First-principles data

compound	space group	theory	result
lead manganese tungsten oxide Pb2MnWO6	Fm-3m	r2SCAN+U	energy above the hull (EAH) 44 meV/atom; ρ_calc 9.36 g/cm3
Mn5Co	Cmmm	r2SCAN	phonon free energy Fph(50 K) 33 meV/atom; phonon free energy Fph(100 K) 30 meV/atom; phonon free energy Fph(200 K) 13 meV/atom; phonon free energy Fph(298 K) -14 meV/atom; phonon free energy Fph(600 K) -140 meV/atom; phonon free energy Fph(1000 K) -367 meV/atom
yttrium platinum arsenide YPtAs	P6_3/mmc	r2SCAN	elastic compliance sum S11 + S12 at 0 K 3.25 1/TPa; s13(0 K) -1.52 1/TPa; s33(0 K) 8.48 1/TPa
copper tantalum fluoride CuTa2F12	P-1	r2SCAN+rVV10	specific heat at constant volume at 298 K 0.466 J/(g K)